| Formula | Symmetry | Case | Method | Result |
|---|---|---|---|---|
| orthorhombic TiCa4O5 | Cmcm | - | r2SCAN+U | maximum magnetic moment on an individual atom 1.20 μ_B; magnetisation μ0M 0.00 T; energy gain of the FM state over the most stable alternative spin configuration -235 meV per magnetic atom |
| Co2BeZn | P-6m2 | - | r2SCAN meta-GGA | G-modulus 60 GPa; Young's modulus 159 GPa |
| rhombohedral SrBa6I14 | R-3 | (0001)-oriented surface | r2SCAN meta-GGA | ionisation energy 6.50 eV |
| tetragonal Ni5CaN4 | P4/m | - | r2SCAN meta-GGA | calculated band-gap energy 0.00 eV |
| Sr3PtC2 | R-3m | - | r2SCAN meta-GGA | net magnetization 0.00 Bohr magnetons per atom |
| Mn9Rh9C2 | P42/m | - | r2SCAN meta-GGA | E_f -0.29 eV per atom |
| monoclinic CoLi5O4 | P2/c | - | r2SCAN meta-GGA | calculated band-gap energy 1.63 eV |
| monoclinic V8CuO20 | P2/m | (20-1)-oriented surface | r2SCAN meta-GGA | WF 6.83 eV |
| HgSnSe | Cmme | - | r2SCAN+rVV10 | E_f -0.28 eV per atom |
| monoclinic CaBa4Ge | P2_1/m | - | r2SCAN meta-GGA | mean atomic volume 50.0 Å^3/atom |
| Ba2GaSi2O7Cl | P4bm | - | HSE06 hybrid DFT | net magnetization 0.00 Bohr magnetons per atom |
| BiRhRuO6 | Pmn21 | - | r2SCAN+rVV10 | maximum magnetic moment on an individual atom 1.16 μ_B; magnetisation μ0M 0.11 T; spin polarization ratio at the Fermi energy (absolute value) 84 %; energy gain of the FM state over the most stable alternative spin configuration -72 meV per magnetic atom |
| trigonal Al2BeAs2Te | P3m1 | - | r2SCAN+rVV10 | theoretical density 4.16 g/cc; energy relative to competing phases 16 meV/atom; cohesion energy 3.88 eV per atom |
| As16O41 | C2 | - | r2SCAN meta-GGA | E_f -1.13 eV per atom |
| Sc2Mn3Ni | R-3m | - | r2SCAN meta-GGA | E_f -0.23 eV per atom |
| tetragonal Fe4NaN4 | I4/m | - | r2SCAN meta-GGA | bulk modulus K 107 GPa |